reduced-density amorphous InGaZnO4 (ρ = 5.53 g cm⁻³), Ga atom (neighbours O at 1.85, 1.89, 1.92 and 2.04 Å; H at 1.68 Å; nearest metal In at 2.98 Å; 1.68 Å from the defect) at an O vacancy holding one H (charge +1; as H on metal; the missing O was bonded to 3 In and 1 Ga; nearest metals Ga at 1.9 Å, In at 2.3 Å, In at 2.4 Å, In at 2.5 Å and In at 3.0 Å) / HSE06 on r2SCAN geometries (remark: such values missed their lab check; a learned potential made the glass; the sign means little, as η is near 1) / C_Q(⁷¹Ga): -11.7 MHz / asymmetry parameter of the nuclear quadrupole interaction: 0.98